compound	symmetry	case	functional	remark	result
rhombohedral Li2Ag2Zn	R-3m	-	r²SCAN+rVV10	-	V/N 15.1 Å3/atom
monoclinic Ag3P11	Cm	-	the study of doping limits (r²SCAN, against HSE06's band edges)	-	p-type doping limit above the VBM -0.37 eV
cubic Cu7AsS6	P213	-	r²SCAN, averaged at 300 K, over all directions	-	direction-averaged hole mass 6.34 m0
rhombohedral Y3ZrO6	R-3	-	hybrid DFT (HSE06)	-	calculated E_gap 0.45 eV
YCrO3	Pnma	(100) surface	DFT (r2SCAN)	-	r2SCAN E_ads(H2, molecular) -0.17 eV
ZrB12	Fm-3m	(211) surface	DFT (r2SCAN)	-	specific surface energy 3.02 J m-2
rhombohedral CaSb2Te4	R3m	-	DFT (r2SCAN)	-	V/N 32.8 Å3/atom
monoclinic Na2CuF4	P21/c	-	r²SCAN+U+rVV10	the magnetic order is undecided	total magnetic moment per atom 0.14 μB per atom
Ho2Nb3Si4	P21/c	-	DFT (r2SCAN)	4f moments left out	total magnetic moment per atom 0.00 μB per atom
CuAu-ordered In0.5Ga0.5Sb	-	Fe at an interstitial site	the study of a defect (r²SCAN+rVV10, against HSE06's band edges)	-	formation energy of the defect with the Fermi level at mid-gap, under growth conditions that favour it 2.12 eV; midgap interstitial formation energy E_form relative to the elemental phase 2.08 eV
BiTa7O19	P-6c2	-	hybrid DFT (HSE06)	-	calculated direct band gap 4.50 eV; calculated E_g (with SOC) 4.07 eV; crystal density 8.82 g cm⁻³; decomposition energy ΔE_d (compound minus competing phases) -7 meV/atom
orthorhombic BiIn2Te3(001) surface	Immm	-	r²SCAN+rVV10	-	specific surface energy 0.37 J m-2
monoclinic Ag2ZrSe3	C2/m	-	DD-r²SCANH with spin-orbit coupling	-	calculated E_gap 1.54 eV
Zr3GeSi	Cmmm	(100) surface	DFT (r2SCAN)	-	specific surface energy 2.16 J m-2
orthorhombic SiNF	Pmn21	-	r²SCAN+rVV10	-	V/N 11.2 Å3/atom
ferroelectric barium monoaluminate(0001) surface	-	-	DFT (r2SCAN)	-	specific surface energy 1.21 J m-2
rhombohedral ZrNb3C4	R-3m	-	r²SCAN+rVV10	-	G 208 GPa; tensile modulus 506 GPa
hexagonal ScCd2	P6/mmm	-	DFT (r2SCAN)	-	frequency of the most intense Raman mode above 50 cm⁻¹ 166 1/cm; maximum phonon frequency ω_max at the Gamma point (no NAC) 166 1/cm
hexagonal NdNi2Al3	P6/mmm	-	DFT (r2SCAN)	-	G 73 GPa; tensile modulus 181 GPa
tetragonal CaCu6As2(001) surface	P4/mmm	alternative slab cut	DFT (r2SCAN)	-	specific surface energy 0.83 J m-2
orthorhombic Zr3SiO	Cmcm	-	r²SCAN+rVV10	-	V/N 16.4 Å3/atom
Zr36F	P-6m2	no spin	DFT (r2SCAN)	-	ΔH_f -0.09 eV/atom
stannite CZGS	-	-	HSE06+D3	-	total magnetic moment per atom 0.00 μB per atom
triclinic TlO(CH4N2)(CH4PO3N2)(CH5PO3N2)2(OH)2	P1	-	r²SCAN+rVV10	-	ΔH_f -0.76 eV/atom